Calculated properties

compound	symmetry	system	method	formation energy [eV atom⁻¹]	measured
Li2MnGa	F-43m	-	DFT (r2SCAN)	-0.2	-
IrWO₅	P1̄	-	r²SCAN+rVV10	-1.7	-
Lu2Fe9Ga	P-6m2	-	DFT (r2SCAN)	-0.1	-
TiNb₃Te₆	P6₃22	-	r²SCAN+rVV10	-0.6	-
LaNbF7	C2/c	-	r²SCAN+rVV10	-3.8	-
Rb3Ba7Ni5Ir5O30	R3m	-	DFT (r2SCAN)	-1.7	-
BiSc₂F₃	Cmcm	-	r²SCAN+rVV10	-3.0	-
SrFeAsO	Pm	-	DFT (r2SCAN)	-1.5	-
Mg3Co4Ge3	Cm	-	DFT (r2SCAN)	-0.1	-
YNiHfN3	P4/nmm	-	DFT (r2SCAN)	-1.1	-
FeRuO₄	P2₁/c	-	DFT (r2SCAN)	-1.3	-
Sc₂NbO₅	P2₁	non-spin-polarized	DFT (r2SCAN)	-3.4	-
SrMn₃O₄	Cc	-	r²SCAN+U	-2.1	-
ScCo₃B₂	P6/mmm	-	DFT (r2SCAN)	-0.5	-
La₂SiO₄	P1̄	-	DFT (r2SCAN)	-3.3	-
SrGaS₃	C2	-	DFT (r2SCAN)	-1.4	-
NbPd3Te3	C2/m	-	r²SCAN+rVV10	-0.4	-
Mn₂TiO₄	P3̄m1	-	r²SCAN+U	-2.5	Mn2TiO4 (phase not stated): formation enthalpy -1750 kJ/mol (298 K)
TbSb₂	P4/nmm	-	r²SCAN+rVV10	-0.8	-
AgScIr₂O₆	Pnma	-	DFT (r2SCAN)	-1.4	-
TaCoAs₂	P6₃/mmc	-	r²SCAN+rVV10	-0.4	-
Cr₄SeS₅	Iba2	-	r²SCAN+rVV10	-0.9	-
Ba₃ScRhBi₄	P4̄m2	-	DFT (r2SCAN)	-0.8	-
NbGa₃B₂	P2/c	-	DFT (r2SCAN)	-0.3	-
ScZr₂N₃I₂	R3m	-	r²SCAN+rVV10	-1.7	-
CrMnAsF	Pmmn	-	r²SCAN+rVV10	-1.2	-
Sc4B3Bi	Cmme	-	DFT (r2SCAN)	-0.7	-
PbTiO4	P2/c	-	r²SCAN+rVV10	-2.2	-
CaC₂As₂	P1̄	-	DFT (r2SCAN)	-0.4	-
V2SiO6	Cm	-	r²SCAN+U	-2.6	-
CoMo₃S₄	P1̄	-	DFT-PBEsol	-0.6	-
Zr₂VMo₅N₃	P4/mmm	-	DFT (r2SCAN)	-0.9	-